DFT results

At the r²SCAN+D4 level, a Na$_6$OTe$_2$(10-10) slab (P-3m1) (11.8 Å film) shows an electron affinity χ of 2.89 eV.
According to HSE12s, a Pb$_3$S$_2$Se(100) slab (P2$_1$/m) (14.6 Å film) has an electron affinity χ of 3.86 eV.
At the r²SCAN level, neutral Zn$_{\mathrm{Cd}}$ in CdHgZn$_2$Te$_4$ (Pmm2) (32-atom cell) shows a mean outward displacement of first-shell atoms from the defect site of -0.144 Å and a max. displacement of host atoms of 0.145 Å.
According to LDA, Y$_2$SSe$_2$ (Immm) has a harmonic mean of the directional hole effective masses of 0.362 m0.
According to r²SCAN, neutral Ge$_{\mathrm{Fe}}$ (next to 1 Co, 9 Fe and 4 Ge) in Fe$_4$CoGe$_2$ (R-3m) (28-atom cell, from the pure elements) has a formation enthalpy of 1.06 eV.
At the HSE12 level, a (001) slab of columbium (Nb) (about 14 Å thick) shows a workfunction of 4.74 eV.
According to r²SCAN+rVV10, an Ir$_3$Rh(0001) slab (P6$_3$/mmc) (4.4 Å film) has a calculated band gap of 0.00 eV.
According to optB86b-vdW, O substituting for N in InAl2NP2 (I-4m2) (1 in 5) has a calculated energy gap between occupied and unoccupied states of 0.000 eV.
At the optB86b-vdW level, CrPt$_7$ (Fm-3m) shows a near-Fermi-level density of states (DOS, window half-width ≈ 0.4 eV) of 1.299 states/eV per atom, an electron spin polarization in an energy window around E$_F$ of 24.36 % and a largest atomic spin magnetic moment of 2.984 μB.
According to MACE-MPA-0 (machine-learned potential), neutral Al$_{\mathrm{i}}$ in HfRh$_2$Al$_5$ (I4/mmm) (40-atom cell, from the pure elements) has a formation enthalpy of 1.78 eV.
According to MACE-MPA-0+D3(BJ) (machine-learned potential), ordered In$_{0.5}$Ga$_{0.5}$Se (Pmm2) has a lowest zone-centre optic mode frequency (negative when imaginary) of 18.09 1/cm.
At the GAM level, a Sc$_4$Zn(101) slab (I4/mmm) (6.4 Å film) (remark: doubtful: it includes the strain energy of another functional's geometry) shows a γ$_{surf}$ of 1.71 J/m^2.
At the PET-MAD-S 1.6+D3(BJ) (machine-learned potential) level, TaTe3 (P21/m) shows a polycrystalline shear modulus in the Voigt-Reuss-Hill approximation of 21.80 GPa, a Young's modulus (Voigt–Reuss–Hill average) of 54.53 GPa and a ν$_H$ of 0.251.
According to r²SCAN+D3(BJ), N$_{\mathrm{O}}$ in HHgOF (P2$_1$2$_1$2$_1$) (1 in 8) has a total magnetic moment per cell of 1 μB and a largest atomic spin magnetic moment of 0.208 μB.
According to PBEsol, a Sc$_5$GeSe$_5$(100) slab (C2/m) (17.1 Å film) has a workfunction of 3.84 eV.
According to LDA, Zr$_4$Ta$_2$Si$_3$C$_2$ (C2) has a calculated band gap of 0.00 eV.
According to r²SCAN, C$_{\mathrm{Se}}$ in wurtzite magnesium selenide (P6$_3$mc) (1 in 24) (remark: doubtful: differences from other cells or methods may come from unequal k-meshes, smearings or other settings) has a largest atomic spin magnetic moment of 1.199 μB.
At the r²SCAN+D4 level, Na$_{\mathrm{In}}$ in indium mononitride (InN) (F-43m) (1 in 16) shows a ΔE$_{sub}$ of 3.63 eV.
According to r²SCAN, Fe$_{\mathrm{Mo}}$ (site 1 of 2) in NbMo$_5$Ir$_2$ (P-4m2) (1 in 20) has a cell parameter a of 4.984 Å, a lattice parameter c of 4.998 Å, an average distance from the dopant site to its 14 nearest neighbors of 2.875 Å and a change in cell volume per atom of -0.523 %.
At the r²SCAN level, W$_{\mathrm{Sc}}$ in ScHf$_4$Zn$_5$ (P4/mmm) (1 in 4) shows a cell parameter a of 3.266 Å, a lattice parameter c of 16.41 Å, an average distance from the dopant site to its 8 nearest neighbors of 2.763 Å and a change in cell volume per atom of -1.561 %.
At the r²SCAN level, Ni$_5$Cu$_4$ (I4/mmm) (remark: doubtful) shows a net spin moment of 0.28 μB/atom.
According to LDA+U, neutral V$_{\mathrm{Mn}}$ in calcite-type manganous carbonate (40-atom cell) has a total magnetic moment per cell of 3 μB and a largest atomic spin magnetic moment of 4.516 μB.
At the LDA level, neutral V$_{\mathrm{Cu}}$ in a sheet of cupric sulfate (CuSO$_4$) (24-atom cell) shows a total magnetic moment per cell of 1 μB and a largest atomic spin magnetic moment of 0.554 μB.
According to PET-OMat-S (machine-learned potential), the (110) surface of RhPt2Ni2Al5 (P4/mmm) (4.2 Å film) has a γ$_{surf}$ of 1.45 J/m^2.
At the rev-vdW-DF2 level, In$_{\mathrm{Al}}$ (3-fold site) in IrAl$_3$ (P6$_3$/mmc) (4.17% In) shows a near-Fermi-level density of states (DOS, window half-width ≈ 0.4 eV) of 0.226 states/eV per atom.
At the PBEsol level, Hf$_5$ZrN$_5$ (C2/m) shows a near-Fermi-level density of states (DOS, window half-width ≈ 0.4 eV) of 0.348 states/eV per atom.
At the r²SCAN+SOC level, an Ag$_3$Br$_2$Cl$_2$(110) slab (P-1) (9.2 Å film) shows a calculated band gap of 0.00 eV.
According to rev-vdW-DF2, a (110) film of W2PtPd3 (about 9 Å thick (on the ordered crystal's own axes), with Ag for the outermost Pd) has a workfunction of 5.17 eV.
Experiment gives CsHO (Cmcm) a formation enthalpy of -97.2 kcal/mol (298 K). According to r²SCAN+rVV10, CsHO (Pnma) has a ΔE$_f$ of -1.47 eV per atom.
At the PBEsol+DMFT level, a MnFe$_2$Ni$_3$(010) slab (Amm2) (3.4 Å film) shows a maximum PM-phase persistent d-shell moment of 3.951 μB and a largest instantaneous d-shell magnetic moment of 4.028 μB.
According to PBEsol, Pd$_2$AuCu$_3$ (P4/mmm) has a near-Fermi-level density of states (DOS, window half-width ≈ 0.2 eV) of 0.279 states/eV per atom.
According to HSE06, a La$_2$PdGa$_{10}$(101) slab (I4/mmm) (8.6 Å film) has a calculated band gap of 0.00 eV.